formula	space group	case	method	result
Sc2Pt9Ga	P4/mmm	-	HSE06	elastic constant C33 314.2 GPa; elastic constant C44 103.9 GPa; Hill-averaged Poisson ratio 0.329; polycrystalline P-wave velocity 4.460 km/s; polycrystalline transverse sound velocity 2.251 km/s; Θ_D (elastic) 302.2 K
Ti8CuPdZn2 intermetallic	I4/mmm, No. 139	-	PBEsol	elastic constant C33 154.8 GPa; elastic constant C44 96.60 GPa; Hill-averaged Poisson ratio 0.323; polycrystalline P-wave velocity 5.796 km/s; polycrystalline transverse sound velocity 2.965 km/s; Θ_D (elastic) 396.8 K
hafnium platinum sulfide Hf2PtS6	R-3, No. 148	-	rev-vdW-DF2	elastic constant C33 34.65 GPa; elastic constant C44 10.13 GPa; Hill-averaged Poisson ratio 0.274; orientationally averaged effective hole mass (harmonic average) 0.538 m0
rhodium nickel silicide Rh4NiSi2	R-3m, No. 166	-	r²SCAN	elastic constant C33 366.9 GPa; elastic constant C44 104.4 GPa; Hill-averaged Poisson ratio 0.322; polycrystalline P-wave velocity 6.225 km/s; polycrystalline transverse sound velocity 3.193 km/s; Θ_D (elastic) 450.0 K
cobalt palladium silicide Co3Pd2Si5	P4/mmm, No. 123	lattice parameters set to Co3Ni2Si5 values	r²SCAN	elastic constant C33 379.6 GPa; elastic constant C44 96.05 GPa; Hill-averaged Poisson ratio 0.408; polycrystalline P-wave velocity 7.044 km/s; polycrystalline transverse sound velocity 2.770 km/s; Θ_D (elastic) 424.5 K
thallium magnesium bismuth iodide TlMgBiI6	P312, No. 149	-	r²SCAN	elastic constant C33 14.67 GPa; elastic constant C44 6.52 GPa; Hill-averaged Poisson ratio 0.323; polycrystalline P-wave velocity 2.103 km/s; polycrystalline transverse sound velocity 1.074 km/s; Θ_D (elastic) 101.6 K
AgNi3Al4 intermetallic	P4/mmm, No. 123	-	r²SCAN	elastic constant C33 204.1 GPa; elastic constant C44 109.6 GPa; Hill-averaged Poisson ratio 0.310; polycrystalline P-wave velocity 6.258 km/s; polycrystalline transverse sound velocity 3.285 km/s; Θ_D (elastic) 468.0 K
niobium cobalt silicide NbCo3Si5	I-4m2, No. 119	-	r²SCAN	elastic constant C33 293.0 GPa; elastic constant C44 89.94 GPa; Hill-averaged Poisson ratio 0.299; polycrystalline P-wave velocity 7.431 km/s; polycrystalline transverse sound velocity 3.978 km/s; Θ_D (elastic) 557.0 K
Y4PdCu2Zn	R-3m	-	HSE06	elastic constant C33 123.1 GPa; elastic constant C44 36.07 GPa; Hill-averaged Poisson ratio 0.284; polycrystalline P-wave velocity 4.381 km/s; polycrystalline transverse sound velocity 2.407 km/s; Θ_D (elastic) 285.8 K
RhNi3Al4 intermetallic	P4/mmm, No. 123	-	PBEsol	elastic constant C33 236.8 GPa; elastic constant C44 124.3 GPa; Hill-averaged Poisson ratio 0.321
ZnIn2GeN4	I-42m	-	LDA	elastic constant C33 209.0 GPa; elastic constant C44 100.4 GPa; Hill-averaged Poisson ratio 0.310; polycrystalline P-wave velocity 6.109 km/s; polycrystalline transverse sound velocity 3.203 km/s; Θ_D (elastic) 452.3 K
Ba2GeTe3	P-3m1, No. 164	lattice parameters set to Ba2SnTe3 values	LDA	elastic constant C33 57.98 GPa; elastic constant C44 31.79 GPa; Hill-averaged Poisson ratio 0.260; polycrystalline P-wave velocity 3.395 km/s; polycrystalline transverse sound velocity 1.933 km/s; Θ_D (elastic) 191.8 K
Pt2SSe5Ta	P3m1, No. 156	-	r²SCAN+rVV10	elastic constant C33 29.30 GPa; elastic constant C44 15.40 GPa; Hill-averaged Poisson ratio 0.245
platinum zirconium oxide Pt2Zr2O	P4/mmm, No. 123	-	LDA	elastic constant C33 346.4 GPa; elastic constant C44 59.36 GPa; Hill-averaged Poisson ratio 0.369; polycrystalline P-wave velocity 4.809 km/s; polycrystalline transverse sound velocity 2.193 km/s; Θ_D (elastic) 296.8 K
calcium tin sulfide CaSnS2	P4/nmm, No. 129	P21/m before relaxation	PBEsol	elastic constant C33 134.0 GPa; elastic constant C44 17.39 GPa; Hill-averaged Poisson ratio 0.274; polycrystalline P-wave velocity 5.082 km/s; polycrystalline transverse sound velocity 2.837 km/s; Θ_D (elastic) 329.3 K
Rh2CoAl4 intermetallic	P4/mmm, No. 123	-	r²SCAN	elastic constant C33 276.0 GPa; elastic constant C44 82.97 GPa; Hill-averaged Poisson ratio 0.304; polycrystalline P-wave velocity 6.574 km/s; polycrystalline transverse sound velocity 3.486 km/s; Θ_D (elastic) 480.5 K
barium hexafluoroplumbate	R-3, No. 148	-	r²SCAN	elastic constant C33 117.5 GPa; elastic constant C44 15.50 GPa; polycrystalline P-wave velocity 3.481 km/s; polycrystalline transverse sound velocity 1.963 km/s; Θ_D (elastic) 263.9 K
scandium indium yttrium nitride Sc2In3YN6	P3m1, No. 156	-	PBEsol	elastic constant C33 346.3 GPa; elastic constant C44 89.72 GPa; Hill-averaged Poisson ratio 0.259; polycrystalline P-wave velocity 6.977 km/s; polycrystalline transverse sound velocity 3.978 km/s; Θ_D (elastic) 568.9 K
3R-silver gallium oxide	-	-	PBEsol	elastic constant C33 438.8 GPa; elastic constant C44 16.51 GPa; Hill-averaged Poisson ratio 0.357
magnesium indium oxide Mg2In2O5	P63/mmc, No. 194	-	PBEsol	elastic constant C33 203.3 GPa; elastic constant C44 44.66 GPa; Hill-averaged Poisson ratio 0.354; polycrystalline P-wave velocity 6.197 km/s; polycrystalline transverse sound velocity 2.944 km/s; Θ_D (elastic) 419.7 K
thallium aluminum fluoride TlAlF6	R-3, No. 148	-	PBEsol	elastic constant C33 85.16 GPa; elastic constant C44 49.45 GPa; polycrystalline P-wave velocity 3.526 km/s; polycrystalline transverse sound velocity 2.248 km/s; Θ_D (elastic) 313.3 K
magnesium bismuth oxide MgBi2O6	P-31m, No. 162	-	r²SCAN	elastic constant C33 121.3 GPa; elastic constant C44 52.18 GPa; Hill-averaged Poisson ratio 0.297; polycrystalline P-wave velocity 4.820 km/s; polycrystalline transverse sound velocity 2.592 km/s; Θ_D (elastic) 367.6 K
Ca2Cu3Ga intermetallic	R-3m, No. 166	-	PBEsol	elastic constant C33 121.0 GPa; elastic constant C44 27.05 GPa; Hill-averaged Poisson ratio 0.297; polycrystalline P-wave velocity 4.613 km/s; polycrystalline transverse sound velocity 2.478 km/s; Θ_D (elastic) 318.6 K
ordered ScSe0.2S0.8	R-3m, No. 166	-	PBEsol	elastic constant C33 151.7 GPa; elastic constant C44 86.05 GPa; Hill-averaged Poisson ratio 0.272; polycrystalline P-wave velocity 6.667 km/s; polycrystalline transverse sound velocity 3.734 km/s; Θ_D (elastic) 476.1 K